| formula | space group | theory | largest atomic moment [μB] | magnetisation [T] | size of the spin polarisation at Fermi level [%] | lead of parallel spins over the best other order [meV per magnetic atom] |
|---|---|---|---|---|---|---|
| Be2IrMn | Fm-3m | r2SCAN meta-GGA | 3.35 | 0.00 | 0.00 | -27 |
| Ga2Hf2NbTi | P-3m1 | r2SCAN meta-GGA | 0.71 | 0.00 | 0.00 | -6 |